[PET-OMAD-S (machine-learned potential)] half-Heusler MgAuSn: bulk modulus K = 72 GPa
[SevenNet-l3i5 (machine-learned potential)] SrHfCu10 [P6/mmm], (10-10) plane strained biaxially by +1.5%, remaining dimensions unchanged: strain energy = 4.951 meV/atom, avg. in-plane stress (+ = tension) = 3.412 GPa